{"formula": "tetragonal (P42/nmc) Hf0.5Zr0.5O2 with Al on 3.12% of the cation sites, Sc on 3.12% of the cation sites and compensating vacancies on 1.56% of the O sites", "case": "stress-free, one quasi-random Hf15Zr15AlScO63 cell", "xc": "HSE06", "remark": "not checked against measurements; the tetragonal cell is distorted, and is tetragonal only on average", "pseudocubic lattice parameter, shortest axis [Å]": 5.065, "second-longest pseudocubic lattice parameter [Å]": 5.078, "longest edge of the pseudocubic cell [Å]": 5.180}
{"formula": "amorphous Ga-Zn oxide (Ga:Zn = 5:1)", "case": "O atom (bonded to 3 Ga; 3.67 Å from the defect) at interstitial H (charge +1; as a hydroxyl; nearest metals Ga at 2.4 Å, Ga at 2.6 Å, Ga at 2.6 Å, Ga at 2.8 Å and Ga at 3.4 Å)", "xc": "r2SCAN", "remark": "not checked against measurements; a learned potential made the glass; includes a lasting rearrangement of the glass; without the cell's charged background, about 0.2 eV higher per unit of positive charge; with the core hole its sign may differ", "initial-state contribution to the O 1s binding energy shift from the average over O atoms in the defect-free film [eV]": 0.79, "O 1s BE shift (initial state only, same atom, defective minus pristine) [eV]": -0.03}
{"formula": "amorphous In-Zn-O with In:Zn = 1:3", "case": "Zn atom (neighbours O at 1.89, 1.99, 2.06 and 2.09 Å; nearest metal In at 2.99 Å; 3.25 Å from the defect) at an O vacancy holding two H (charge +1; as two H on metals; the missing O was bonded to 2 In and 2 Zn; nearest metals Zn at 1.8 Å, Zn at 2.4 Å, In at 2.5 Å, In at 2.6 Å and Zn at 2.7 Å)", "xc": "r2SCAN", "remark": "a learned potential made the glass; the structure isn't a minimum in HSE06; the isotropic part lacks core polarization; this form is never the stable one in HSE06", "A_iso(⁶⁷Zn) [MHz]": -6.2, "⁶⁷Zn hyperfine principal value (smallest in magnitude) [MHz]": -5.4, "intermediate-magnitude principal component of the zinc-67 hyperfine interaction [MHz]": -6.1, "⁶⁷Zn hyperfine principal value (largest in magnitude) [MHz]": -7.1}
{"formula": "clean MgO(100)", "case": "etch step CH2F2(g) → CH2F (on 1 Mg and 1 O) + F (on 1 Mg) (CH2F2 breaking its C-F bond), 1.41 nm² slab model", "xc": "RPBE//r2SCAN+rVV10", "remark": "not checked against measurements", "adsorption energy E_ads before reaction (negative = exothermic) [eV]": 0.15, "E(product) − E(separated reactants) [eV]": 0.04}
{"formula": "hydroxylated (-111) face of monoclinic-phase HfO2 with singly coordinated OH at 2.3 nm⁻² and bridging OH at 2.3 nm⁻²", "case": "band of the C-H stretch of CH bonded to two C (5 modes per cell) at the reacting site after the step OH* + aniline → NHPh* + H2O, A_cell = 1.3 nm²", "xc": "r2SCAN+rVV10", "remark": "such values missed their lab check in r2SCAN+rVV10; the product may have lower forms", "intensity-weighted average harmonic wavenumber [cm^-1]": 3151, "anharmonic frequency (Morse estimate) [cm^-1]": 3024, "harmonic band position after H → D exchange [cm^-1]": 2327}
{"formula": "gaseous Co(MeCp)(CO)", "case": "name: carbonyl(methylcyclopentadienyl)cobalt", "xc": "r2SCAN-D4//ωB97X-D3(BJ)", "remark": "not checked against measurements; the double hybrid and the other functionals disagree", "EA (vertical) [eV]": 0.60}
{"formula": "Hf0.5Zr0.5O2:Mn (Pca2₁, 9.38% cation-site substitution, 4.69% of O sites vacant for charge balance)", "case": "0 GPa, Zr15Hf14Mn3O61 quasirandom supercell, single configuration", "xc": "r2SCAN", "remark": "not checked against measurements", "average high-frequency dielectric constant ε∞": 4.82}
{"formula": "product complex of the gas-phase ligand exchange Ru(C2H5)Cp(CO)2 + BH3 → RuHCp(CO)2 + BH2CH2CH3", "case": "singlet spin state", "xc": "ωB97M-V//ωB97X-D3(BJ)", "remark": "not checked against measurements", "298 K enthalpy referenced to the isolated reactants [kJ/mol]": -112.1}
{"formula": "rutile germanium(IV) oxide", "case": "Ge-site Zn (ZnGe), lowest-energy structure taken separately for each charge", "xc": "HSEsol", "remark": "not checked against measurements", "V_rel (q = -1, EF = VBM) [Å³]": 5.2, "relaxation volume of the defect with charge -1, electron chemical potential at the CBM [Å³]": -3.1}
{"formula": "one Au atom on freestanding graphene with a single C vacancy surrounded by 3 substitutional N atoms in place of its rim atoms", "xc": "RPBE on r2SCAN+rVV10 geometries", "remark": "the same calculation in r2SCAN+rVV10 missed its lab check", "Eb at the lowest-energy site, relative to the free atom (positive = bound) [eV]": 0.63, "transition-state energy for penetration relative to the free atom [eV]": 2.80, "energy at the most stable site relative to an adatom on the pristine sheet [eV]": -0.84, "saddle-point energy for permeation through the sheet, relative to an adatom on the pristine sheet [eV]": 2.59}
{"formula": "the gas-phase dissociation BFI → BF + I", "xc": "ωB97M-V//ωB97X-D3(BJ)", "remark": "not checked against measurements", "BDE(0 K) [eV]": 1.08}
{"formula": "unsupported 6-cation-layer (100) slab cleaved from ferroelectric o-ZrO2 (Pca21)", "case": "polarization axis c, lattice free to relax in plane, areas based on the as-cleaved geometry, adsorbate-free", "xc": "r2SCAN+rVV10", "remark": "not checked against measurements; the film left that phase as it relaxed, and what it became depends on the search", "lower principal in-plane strain from the bulk's lattice (positive if tensile) [%]": -5.77, "higher principal in-plane strain from the bulk's lattice (positive if tensile) [%]": 7.14, "energy gained by relaxing the in-plane lattice [meV per cation]": 107.5}